DFT results

formula, space group, functional, remark, net spin moment [μ_B/atom]
NbOF, "P4/mmm, no. 123", r²SCAN, the magnetic order is undecided, 0.16
SiB2CS2, "R-3m, no. 166", r²SCAN+rVV10, -, 0.00